First-principles data

Within DFT (PBEsol), Li₂CrBr₄ (C2/m, no. 12) (+1.6% biaxial strain in the (010) plane, other dimensions held) is found to have a net magnetic moment of 0.00 μB per atom. Within PBEsol+SOC, Nb₂CoAl₃ (Cmmm, no. 65) is found to have a net magnetic moment of 0.10 μB per atom. Within DFT (PBEsol), calcite-type iron borate (R3̄c, no. 167) is found to have a net magnetic moment of 0.00 μB per atom. Within vdW-DF2, SrCu₃Ge₄O₁₂ (Im3̄, no. 204) (on the lattice of SrCu3Sn4O12) is found to have a net magnetic moment of 0.15 μB per atom.